First-principles data

We ran DFT (r2SCAN) on rhombohedral Ca2LaBiO6 (R-3, no. 148) and found that its calculated smallest direct gap is 3.081 eV. When trigonal Hf2SnS2Se4 (P3m1, no. 156) (under an applied pressure of 1 GPa) is calculated with r²SCANh, the calculated smallest direct gap is 2.185 eV. We ran HSE06+D3(BJ) on C6H5FN2 (P-1) (at 6 GPa) and found that its calculated smallest direct gap is 4.218 eV. When Mg4SSe2Te (Pmm2) (at 2 GPa) is calculated with DFT (LDA), the calculated smallest direct gap is 1.872 eV. When unstrained Y2O3 (cubic, Ia-3) is measured, the band gap is 6.0 eV. We ran DFT (r2SCAN) on cubic yttria (Ia-3, no. 206) (lattice parameters set to La2O3 values) and found that its calculated smallest direct gap is 3.958 eV. When tetragonal carbon diselenide (P42/mnm, no. 136) (under an applied pressure of 1 GPa) is calculated with r²SCAN0, the calculated smallest direct gap is 3.709 eV. We ran hybrid DFT (HSE06) on trigonal InAlB2P4 (P3m1, no. 156) (biaxial ε∥ = -1.5%, (0001) plane) (remark: doubtful) and found that its calculated smallest direct gap is 0.631 eV. When CuGaOS (P21/c) is calculated with M06-HF, the calculated smallest direct gap is 7.574 eV and the median energy of the optical transitions is 14.11 eV. When monoclinic C3H6O (P21/c, no. 14) is calculated with HSE06+D3(BJ), the calculated smallest direct gap is 5.316 eV and the hole mass (harmonic mean over directions) is 6.038 m_e. When C2H8FN4O4P (Cc) (-2.4% uniaxial strain along [001]) is calculated with DFT (LDA), the calculated smallest direct gap is 5.058 eV. When tetragonal SrCaTe4 (P4/nbm, no. 125) is calculated with hybrid DFT (HSE06), the calculated smallest direct gap is 1.704 eV. When monoclinic C38H22 (P21/c, no. 14) (under an applied pressure of 2 GPa) is calculated with DD-RSH-CAM, the calculated smallest direct gap is 2.586 eV. We ran HSE06+D3 on triclinic C14H10N4O4 (P-1, no. 2) (under an applied pressure of 1 GPa) and found that its calculated smallest direct gap is 4.213 eV. We ran sX-LDA on rhombohedral Al2PAs (R-3m, no. 166) and found that its calculated smallest direct gap is 0.896 eV. When monoclinic Al7P6Sb (Cm, no. 8) (ε_[010] = -0.75%, uniaxial) is calculated with DSH, the calculated smallest direct gap is 1.279 eV. We ran GLLB-SC on trigonal Ge3Cl2Br4 (P-3m1, no. 164) and found that its calculated smallest direct gap is 3.802 eV. When CO2 (Pa-3) (-1.5% uniaxial strain along [110]) is calculated with HSE06+D3, the calculated smallest direct gap is 8.551 eV. When SrAg2SiO3Se (P1) is calculated with HSE12, the calculated smallest direct gap is 2.537 eV and the hole mass (harmonic mean over directions) is 0.876 m_e. We ran r²SCAN0 on trigonal Al2Ga2P3As (P3m1, no. 156) and found that its calculated smallest direct gap is 3.117 eV. When C31H19N3 (Cc) is calculated with RS-DDH, the calculated smallest direct gap is 4.180 eV. When Li2Ba2PBi (P-6m2) is calculated with hybrid DFT (HSE06), the calculated smallest direct gap is 1.175 eV and the hole mass (harmonic mean over directions) is 0.266 m_e. We ran evGW@r²SCAN on triclinic Na2HPSe4 (P1, no. 1) (lattice parameters set to Cu2HPSe4 values) and found that its calculated smallest direct gap is 3.354 eV. We ran DD-r²SCANH+SOC on SiHI3 (P63) (at 2 GPa) and found that its calculated smallest direct gap is 4.869 eV. When monoclinic HfZrSn2S8 (P2/m, no. 10) (+4.5% shear deformation between [100] and [010]) is calculated with HSE06+D3, the calculated smallest direct gap is 1.691 eV, the energy relative to the unstrained cell is 5.984 meV/atom and the shear stress is 1.820 GPa.